DFT results

Task: estimate the r²SCAN result for Sc8Ni2Ru (C2/m).
Answer: plasma frequency ωp 2.11 eV, vF,rms 1.68 ×10⁵ m/s, ρ·λ 20.4 ×10⁻¹⁶ Ω m², lowest plasma frequency ωp 1.58 eV, maximum Drude plasma frequency 2.68 eV and ρλ product along the best axis 13.0 ×10⁻¹⁶ Ω m²

Task: estimate the r²SCAN result for Sc6P2SeS3 (C2/m).
Answer: elastic constant C44 92.8 GPa, elastic constant C55 56.3 GPa, elastic constant C66 52.0 GPa, elastic constant C15 18.2 GPa, elastic constant C25 -10.2 GPa and elastic constant C35 -6.3 GPa

Q: What does r²SCAN give for MnCu5Sn2 (P4/mmm)?
A: The DOS(EF) (with SOC) is 0.28 per eV per atom.

Task: estimate the r²SCAN result for BaPdAl3 (I4mm).
Answer: average Ba Bader charge 1.18 e, average Pd Bader charge -2.19 e and average Al Bader charge 0.34 e

Task: estimate the r²SCAN result for Y2PdZn5 (Cmcm).
Answer: unscreened intraband plasma energy 3.85 eV, minimum Drude plasma frequency over polarization directions 2.63 eV, lowest plasmon excitation energy 12.74 eV, −ε′/ε″ (633 nm) 1.2, solar energy absorption of an opaque layer 30 % and VLT (10 nm film) 35 %

Q: What does r²SCAN give for Mn4C (Pm-3m)?
A: The local magnetic moment on C is -0.26 Bohr magnetons.

Q: What does r²SCAN give for Y2MgCu2 (Cmmm)?
A: The worst-axis resistivity scaling figure of merit ρ0 × λ is 34.4 ×10⁻¹⁶ Ω m².

Q: What does r2SCAN+rVV10 give for BaSiS3 (C2/c)?
A: The K/G is 2.20, the compressional wave velocity is 4.32 km s⁻¹, the shear wave velocity is 2.30 km s⁻¹, the Debye-averaged speed of sound is 2.57 km s⁻¹, the characteristic Debye temperature Θ is 248 K and the lower limit of lattice thermal conductivity is 0.52 W/m·K.

Q: What does r2SCAN+rVV10 give for LaThSe2 (R-3m)?
A: The V/N is 27 Å^3/atom.

Q: What does r²SCAN give for TiW (P21/m)?
A: The imaginary part of the interband dielectric function at 0.5 eV is 148, the imaginary part of the interband dielectric function at 0.75 eV is 68, the imaginary part of the interband dielectric function at 1 eV is 37, the imaginary part of the interband dielectric function at 1.25 eV is 23, the imaginary part of the interband dielectric function at 1.5 eV is 18 and the imaginary part of the interband dielectric function at 2 eV is 18.

Q: What does r2SCAN+rVV10 give for C10H13Cl3CoN4 (Cc)?
A: The CBM effective mass is 15.00 m0.

Task: estimate the r²SCAN result for Mg2NiIr (Fm-3m).
Answer: electronic density of states at the Fermi level N(EF) 0.40 per eV per atom

Q: What does r²SCAN give for Ba2PdAu2 (C2/m)?
A: The CIE 1976 lightness is 69, the a* is 1, the b* value is 5 and the CIE 1976 a,b chroma is 5.

Task: estimate the r²SCAN result for Ca5AgGa2 (I4/mcm).
Answer: Ag 4d orbital occupancy per atom 9.9, normalized first moment of the occupied Ag 4d projected density of states about EF -4.82 eV, Ga 4s orbital occupancy per atom 1.6, normalized first moment of the occupied Ga 4s projected density of states about EF -5.82 eV, Ga 4p orbital occupancy per atom 3.3 and normalized first moment of the occupied Ga 4p projected density of states about EF -1.28 eV

Q: What does r2SCAN+U give for Ce3AmV4O16 (P-4m2)?
A: The average Ce Bader charge is 2.28 e, the average Am Bader charge is 2.18 e, the average V Bader charge is 2.27 e and the average O Bader charge is -1.13 e.

Task: estimate the r2SCAN+rVV10 result for ordered Sr0.75Ca0.25Br1.5Cl0.5 (C2/m).
Answer: valence-band hole effective mass at an angle of 10° to the reciprocal axis c* 1.1 m0, m*h,b 5.6 m0 and hole effective mass mh* at 10° from [100] 8.1 m0

Q: What does r²SCAN give for RbBi2F8 (C2/m)?
A: The electronic density of states at the Fermi level N(EF) is 0.23 per eV per atom.

Task: estimate the r²SCAN result for TaRuGe (P-6m2).
Answer: nearest-neighbour Ru–Ge distance 2.46 angstrom and nearest-neighbour Ta–Ru distance 2.86 angstrom

Task: estimate the r2SCAN+rVV10 shifted to the HSE06 gap result for C19H17NS2 (P-1).
Answer: refractive index for 589 nm light polarised at an angle of 30° to the a-axis 1.86, refractive index at 31° from [001] at a wavelength of 589 nm 1.90 and principal refractive index at 589 nm (56° from b) 1.92

Task: estimate the r²SCAN result for Co2Pd4As3 (Amm2).
Answer: EFG tensor eigenvalue Vzz for Co 1.59 ×10²¹ V/m², electric field gradient asymmetry η at the cobalt nucleus 0.45, magnitude of CQ(Co) 16.2 MHz and highest nuclear quadrupole resonance frequency of cobalt 3.40 MHz

Task: estimate the r2SCAN+U result for brandtite Ca2Mn(AsO4)2·2H2O.
Answer: B0 77 GPa

Task: estimate the r²SCAN result for CoPd2Pt6 (P-6m2).
Answer: worst-axis resistivity scaling figure of merit ρ0 × λ 27.1 ×10⁻¹⁶ Ω m²

Q: What does r2SCAN+rVV10 give for C13H11CuN3O6 (P-1)?
A: The Js is 0.037 T.

Q: What does r²SCAN give for EuNbO4 (C2/c)?
A: The elastic constant C44 is 56.3 GPa, the elastic constant C55 is 73.2 GPa, the elastic constant C66 is 53.0 GPa, the elastic constant C15 is 28.0 GPa, the elastic constant C25 is 0.2 GPa and the elastic constant C35 is -22.6 GPa.